First-principles data

Compound & Space group & Theory & Hole eff. mass (directional harmonic avg.) [m_e] \\
\hline
Bi$_{3}$GeScSe$_{7}$ & P3m1, trigonal & rev-vdW-DF2 & 0.315 \\